DFT results

Crystal; Symmetry; Case; Method; Result
monoclinic InGa₃N₃Sb; No. 8; -; OFR2; density of states within about 0.2 eV of the Fermi level 0.482 states/eV per atom
Pb3ZnSe4; R-3m; -; DFT (r2SCAN); hole mass (harmonic mean over directions) 0.161 m_e
orthorhombic RuAuNi₄Si₆; No. 25; -; hybrid DFT (HSE06); density of states within about 0.4 eV of the Fermi level 0.214 states/eV per atom
tetragonal CaAg₆Ge₂; No. 123; +2% isotropic strain within the (001) plane; PET-OMat-S (machine-learned potential); "energy relative to the unstrained cell 1.825 meV/atom; mean in-plane stress, positive in tension 0.668 GPa"
monoclinic VCrP₈; No. 5; -; DFT-PBEsol; volume 14.9 Å³ per atom
Mn4Rh4CoIr3Si4; P-43m; -; HISS; calculated band gap 0.00 eV
rhombohedral LaTlSe₂; No. 166; -; DFT-PBEsol; mean electron mass 1.02 electron masses
orthorhombic Ta₃NbW₂Co₂; No. 25; lattice fixed to that of Ta₃NbW₂Ru₂; HSE12s; net moment 0.32 μB per atom
Ge3Si3C2; Pmm2; -; DFT (r2SCAN); "onset of strong absorption (10 per μm) 2.415 eV; reflectance at 589 nm 34.21 %; refractive index at 589 nm 3.787; extinction coefficient at 589 nm 0.329; refractive index at 193 nm 1.559; extinction coefficient at 193 nm 2.961"
Ta2SnS4Se2; P3m1; -; r2SCAN+D3(BJ); "density 6.461 g/cm³; mean distance to the nearest neighbour 2.554 Å; lattice constant a 3.443 Å; lattice constant c 19.19 Å; mean distance from the Sn site to its 6 nearest neighbours 2.666 Å"
orthorhombic NiRu₃Co₂; No. 38; -; DFT-PBEsol; net moment 0.31 μB per atom
tetragonal ordered Hf₀.₅Zr₀.₅O₂; No. 115; +1.2% isotropic strain within the (001) plane; PET-OMat-S (machine-learned potential); volume 11.6 Å³ per atom